We ran HSE06 on VPd3 (Pm-3m) (+1.5% uniaxial strain along [111]) (remark: not the ground state; doubtful) and found that its energy relative to the unstrained cell is 2.406 meV/atom and its uniaxial stress, positive in tension is 3.343 GPa.

We ran PET-OMAD-S+D3(BJ) (machine-learned potential) on ScInN2 (I41/amd) and found that its bulk modulus is 192 GPa.

When ordered Hg₀.₅Mg₀.₅Se₀.₇₅Te₀.₂₅ (P4̄m2, No. 115) is calculated with r2SCAN, the lowest optical phonon at the zone centre (negative if imaginary) is 12.01 cm⁻¹.

We ran r2SCAN on Fe₅Ga₂Ni (I4/mmm, No. 139) (under biaxial strain of -3% in the (100) plane, other dimensions fixed) and found that its mean distance to the nearest neighbour is 2.445 Å, its shortest distance from Ni to its first shell of neighbours is 2.445 Å and its longest distance from Ni to its first shell of neighbours is 2.535 Å.

When AlS (P63/mmc) (at 6 GPa) is calculated with optPBE-vdW (remark: without LO-TO splitting), the top optical phonon is 522 cm⁻¹.

We ran PET-MAD-S 1.6 (machine-learned potential) on ordered AuIn₀.₅Ga₀.₅O₂ (P6̄m2, No. 187) and found that its volume is 13.4 Å³ per atom.

We ran r2SCAN on InAu2Sb (R-3m) and found that its energy of formation is -0.11 eV per atom.

We ran r2SCAN on La2PdCuGe2 (P-6m2) (remark: without LO-TO splitting) and found that its top optical phonon is 227 cm⁻¹.

When AgCaCu₂Zn₂ (P3̄m1, No. 164) is calculated with r2SCAN (remark: without LO-TO splitting), the top optical phonon is 204 cm⁻¹.

We ran r2SCAN on AuCuZn₂ (P4/mmm, No. 123) (lattice fixed to that of Pt₂AuCu) and found that its mean distance to the nearest neighbour is 2.662 Å and its mean distance from the Zn site to its 12 nearest neighbours is 2.764 Å.

We ran PBEsol on Co₂HfSi₂ (I4/mmm, No. 139) (pressure: 2 GPa) and found that its change in volume is -0.945 %.

When NbS₂ (niobium disulfide) (R3̄m, No. 166) is calculated with LDA, the density of states within about 0.2 eV of the Fermi level is 0.548 states/eV per atom and the mean Fermi velocity is 4.718 10⁵ m/s.